Within HSE06 ΔSCF on r2SCAN+rVV10 geometries, a Hf atom (in C9H17HfN2; bonded to 2 N and 5 C, and to 2 O of the surface) of the adsorbed product of the step O-H* + HfCp(NMe2)3 → O-Hf(C5H5)(NMe2)2* + HNMe2 on monoclinic HfO2(-111) hydroxylated to 2.3 bridged and 2.3 terminal OH groups/nm² (adsorbate coverage of 0.76 per nm²) (remark: its lab check passed, but had no case like this; the product may have lower forms; less sure for a transition metal in a compound) is found to have a hafnium 4f7/2 core-electron binding energy shift (ΔCEBE) from the same level in the substrate of -0.30 eV.

Within PBEsol ΔSCF on r2SCAN+rVV10 geometries, a Hf atom (in C12H14Hf; bonded to 10 C, and to 2 O of the surface) of the adsorbed product of the step O-H* + O-Hf(MeCp)2(OMe)* → (O)2Hf(MeCp)2* + MeOH (earlier: Hf(MeCp)2Me(OMe) binds at O-H and loses Me as CH4) on am-SiO2 with a surface OH concentration of 4.1 per nm² (adsorbate coverage of 0.69 per nm²) (remark: not checked against measurements; one small patch, and a learned potential made the glass; the surface is metastable, as it has a lower form; the product may have lower forms; less sure for a transition metal in a compound) is found to have a core-level Hf 4f7/2 binding-energy shift (relative to Hf bonded to O and 11 C in gaseous Hf(MeCp)2Me(OMe)) of 1.05 eV.